formula; space group; system; functional; remark; result
SiBr3 (hexabromodisilane); R-3, #148; at 2 GPa; r2SCANh; -; calculated direct band gap 5.332 eV
LiBa2TiO6; Fm-3m, #225; -; MACE-MPA-0 (machine-learned potential); -; bulk modulus K 73 GPa
BeCu2SnTe4; I-4; -; MACE-MPA-0 (machine-learned potential); -; lowest zone-center optical phonon frequency (negative if imaginary) 59.61 cm⁻¹
ZrO (zirconium monoxide); P4/nmm, #129; -; PBEsol; without LO-TO splitting; top zone-centre optical mode 489 cm⁻¹